Computed values

Compound, Symmetry, System, Theory, Remark, DOS within ~0.4 eV of E_F [states/eV per atom]
Co2PAs2Cl, P21, +3.6% shear strain between [001] and [010], DFT-PBEsol, "doubtful: the average over energy may be far from the value at the Fermi level itself, and can even change the other way", 0.359